DFT-r2SCAN run on MgZr5Sn3 (P63/mcm) finished: electrons per atom (filled shells, Zr 4d) = 3.3, band centre from the Fermi level (filled shells, Zr 4d) = -1.65 eV, electrons per atom (filled shells, Sn 5s) = 1.3, band centre from the Fermi level (filled shells, Sn 5s) = -7.93 eV, electrons per atom (filled shells, Sn 5p) = 3.0, band centre from the Fermi level (filled shells, Sn 5p) = -2.76 eV
DFT-r2SCAN run on orthorhombic ZnRu₂P (Cmcm) finished: electrons per atom (filled shells, Ru 4d) = 7.5, band centre from the Fermi level (filled shells, Ru 4d) = -2.88 eV, electrons per atom (filled shells, Zn 3d) = 10, band centre from the Fermi level (filled shells, Zn 3d) = -7.36 eV, electrons per atom (filled shells, P 3p) = 3.3, band centre from the Fermi level (filled shells, P 3p) = -5.89 eV
DFT-r2SCAN run on tetragonal Pd₉NbSb₂ (P4/mmm) finished: electrons per atom (filled shells, Sb 5p) = 3.2, band centre from the Fermi level (filled shells, Sb 5p) = -4.63 eV
DFT-r2SCAN run on YAg2Sn2 (P4/nmm) finished: electrons per atom (filled shells, Y 4d) = 2.0, band centre from the Fermi level (filled shells, Y 4d) = -2.10 eV, electrons per atom (filled shells, Ag 4d) = 9.8, band centre from the Fermi level (filled shells, Ag 4d) = -5.37 eV, electrons per atom (filled shells, Sn 5s) = 1.5, band centre from the Fermi level (filled shells, Sn 5s) = -7.67 eV
r²SCAN+rVV10 run on monoclinic PuPa₂S₆ (C2/m) finished: electrons per atom (filled shells, S 3p) = 4.4, band centre from the Fermi level (filled shells, S 3p) = -3.41 eV
DFT-r2SCAN run on trigonal RhPtSbO₆ (P3̄1c) finished: electrons per atom (filled shells, Sb 5p) = 1.0, band centre from the valence band top (filled shells, Sb 5p) = -6.36 eV, electrons per atom (filled shells, O 2p) = 4.9, band centre from the valence band top (filled shells, O 2p) = -4.38 eV
DFT-r2SCAN run on hexagonal Au₂RhCa₆ (P6̄2m) finished: electrons per atom (filled shells, Rh 4d) = 9.1, band centre from the Fermi level (filled shells, Rh 4d) = -1.92 eV, electrons per atom (filled shells, Au 5d) = 9.9, band centre from the Fermi level (filled shells, Au 5d) = -4.73 eV
r²SCAN+rVV10 run on orthorhombic InTl₂Cl₃ (Cmcm) finished: electrons per atom (filled shells, Cl 3p) = 5.4, band centre from the valence band top (filled shells, Cl 3p) = -2.53 eV
DFT-r2SCAN run on PdCuAuIn (F-43m) finished: electrons per atom (filled shells, In 5s) = 1.2, band centre from the Fermi level (filled shells, In 5s) = -6.66 eV, electrons per atom (filled shells, In 5p) = 2.4, band centre from the Fermi level (filled shells, In 5p) = -3.86 eV
r²SCAN+U run on Ba2Sr6MnTi7O24 (Cmm2) finished: electrons per atom (filled shells, O 2p) = 5.1, band centre from the valence band top (filled shells, O 2p) = -2.25 eV
DFT-r2SCAN run on monoclinic In₃Pd₄Ti₂ (C2/m) finished: electrons per atom (filled shells, Ti 3d) = 2.7, band centre from the Fermi level (filled shells, Ti 3d) = -1.89 eV, electrons per atom (filled shells, Pd 4d) = 9.3, band centre from the Fermi level (filled shells, Pd 4d) = -3.54 eV, electrons per atom (filled shells, In 5s) = 1.1, band centre from the Fermi level (filled shells, In 5s) = -6.41 eV
DFT-r2SCAN run on orthorhombic InAc₂SbO₇ (Imma) finished: electrons per atom (filled shells, O 2p) = 4.9, band centre from the valence band top (filled shells, O 2p) = -1.95 eV